Calculated properties

Zn₄TeSSe₂ (Cm, no. 8), -2.4% uniaxial strain along [010]
functional: PET-OMat-S (machine-learned potential)
volume: 23.9 Å³ per atom

SnGeO₃ (Cmcm, no. 63)
functional: optB88-vdW
remark: doubtful: it relaxed to a cell whose proportions differ from the given one's by over 8%
hole mass (harmonic mean over directions): 1.576 m_e

Na₂ZnSnSe₄ (I4̄2m, no. 121), at 2 GPa
functional: DFT-PBEsol
remark: doubtful
mean electron mass: 0.40 electron masses

Ba₂Cu₄Sn₃Bi (P4̄m2, no. 115), -1% biaxial strain in the (100) plane
functional: hybrid DFT (HSE06)
volume: 24.1 Å³ per atom

CrTi₂SiC₄ (P3m1, no. 156)
functional: hybrid DFT (HSE06)
largest spin moment on one atom: 2.324 μB

lanthanum monosilicate (La₂SiO₅) (C2/c, no. 15), +3% biaxial strain in the (001) plane
functional: DFT (r2SCAN)
remark: doubtful
hole mass (harmonic mean over directions): 2.422 m_e

C₈H₁₈N₄O₆ (P2₁/c, no. 14), at 1 GPa
functional: HSE06+D3(BJ)
remark: doubtful
hole mass (harmonic mean over directions): 6.558 m_e

SmAuO₂ (R3̄m, no. 166)
functional: DFT (r2SCAN)
remark: doubtful: it includes the strain energy of another functional's geometry
energy of formation: -2.22 eV per atom

Ti₃Pt₂NiSi₃ (P3m1, no. 156)
functional: DFT-PBEsol
bulk modulus: 175 GPa

HoSCl (Pmmn), -0.75% uniaxial strain along [001]
functional: rev-vdW-DF2
largest spin moment on one atom: 3.757 μB
uniaxial stress, positive in tension: -0.172 GPa

La₂C₂P₄ClF (Pm, no. 6)
functional: SCAN
theoretical smallest direct gap: 0.645 eV

ZrSn₄S₇Se₃ (P3m1, no. 156)
functional: SOGGA
remark: doubtful: it includes the strain energy of another functional's geometry
energy of formation: -0.62 eV per atom